crystal & system & method & remark & E$_{act}$ vs. separately adsorbed reactants [eV] \\
\hline
c-[CCCH$_2$CH$_2$CHCHCH$_2$CH]* + O* → c-[CCCH$_2$CH$_2$CCHCH$_2$CH]* + OH* on Ru(0001) & - & RPBE//rev-vdW-DF2 & - & 1.47 \\
the reaction Ir(acac)(CO)2* + O* → Ir(CH3C(O)CC(CH3)O)(CO)2* + OH* on Ir(111) & acac: acetylacetonate & r2SCAN+rVV10//rev-vdW-DF2 & the same calculation in rev-vdW-DF2 missed its lab check & 1.58 \\
the reaction TiHBr3* + H* → TiBr3* + H2* on Al-terminated Al3Ti(110) & - & optB88-vdW//rev-vdW-DF2 & the same calculation in rev-vdW-DF2 missed its lab check; the saddle is only one stage's, and another may be higher; DFT didn't follow the whole path & 0.91 \\
elementary step TaI$_5$* + SiCl$_3$* → TaI$_4$* + SiCl$_3$I* on Si-terminated TaSi$_2$(10$\bar{1}$2) & - & optB88-vdW//rev-vdW-DF2 & the same calculation in rev-vdW-DF2 missed its lab check; the barrier may be far too high, as the path may not begin at the reactant's lowest pose; only an estimate, as no saddle converged; further bonds break past the saddle & 0.79 \\
reaction H2* + Cl* → HCl* + H* on Si-terminated C49-TiSi2(021) (axes a < c < b) & - & optB88-vdW//rev-vdW-DF2 & the same calculation in rev-vdW-DF2 missed its lab check & 1.44 \\
conversion of adsorbed CH$_3$C(CH)NC(CH$_3$)NC(CH$_2$)CH$_2$ and adsorbed oxygen into adsorbed CH$_3$C(C)NC(CH$_3$)NC(CH$_2$)CH$_2$ and adsorbed OH on Cu(111) & - & optB88-vdW//rev-vdW-DF2 & the same calculation in rev-vdW-DF2 missed its lab check & 1.36 \\
the reaction TiF4* + H* → TiF3* + HF* on Al-terminated γ-TiAl(110) & - & rev-vdW-DF2 & this method missed its lab check & 2.65 \\
the reaction TaBr5* + H* → TaBr4* + HBr* on Al-terminated Al3Ta(110) & - & rev-vdW-DF2 & this method missed its lab check; close to its periodic image, so may depend on the cell's size; probably too high; only an estimate, as no saddle converged & 0.31 \\
Langmuir–Hinshelwood step acac(a) + H$_2$O$_2$(a) → Hacac(a) + OOH(a) over Rh(111) & Hacac: acetylacetone (enol), acac: acetylacetonate & RPBE//rev-vdW-DF2 & the path may rise further; only an estimate, as no saddle converged & 0.06 \\
surface reaction AlH(CH$_3$)$_2$Cl* + NiCl* ⟶ Al(CH$_3$)$_2$Cl* + NiHCl* on the Al/Ni-terminated NiAl(110) slab & - & r2SCAN+rVV10//rev-vdW-DF2 & the same calculation in rev-vdW-DF2 missed its lab check; only an estimate, as no saddle converged; the top lies below the separated reactants or products & -0.11 \\
NH$_2$* + O* → NH* + OH* on the Si-terminated IrSi(011) surface (b < a < c) & - & RPBE//rev-vdW-DF2 & a lower minimum lies just before the saddle & 0.18 \\
conversion of adsorbed NH$_3$ and adsorbed fluorine into adsorbed NH$_2$ and adsorbed HF on Mo(321) & - & rev-vdW-DF2 & this method missed its lab check & 1.16 \\